First-principles data

* cyclo-[CH2CH2CH2CHCH] on Si-terminated Mo5Si3(110): RPBE//rev-vdW-DF2 (remark: the same calculation in rev-vdW-DF2 missed its lab check) ΔE_ads (negative for stable adsorption) -0.56 eV, E_f (vs. CH4(g), H2(g)) 4.81 eV